Simulation summary

Formula & Symmetry & System & Method & Remark & Isotropic ²⁷Al HFCC [MHz] & ²⁷Al dipolar hyperfine coupling b (A$_∥$ = a$_{iso}$ + 2b) [MHz] \\
\hline
wurtzite AlN & P63mc & Mg on Al's site next to a vacancy of N, charge +1, spin 1/2, about Cs symmetry, nucleus: Al with 3 N at 1.82 to 1.83 Å, 3.6 Å from the atom with the most spin & HSE06 & the isotropic part lacks core polarization & -7.35 & 4.15 \\
alpha-Al2O3 & R-3c & Hf on Al's site next to interstitial H, charge -1, spin 1/2, about C1 symmetry, nucleus: Al with 6 O at 1.83 to 2.00 Å, 2.89 Å from the atom with the most spin & HSE06 & the isotropic part lacks core polarization & 17.5 & 0.50 \\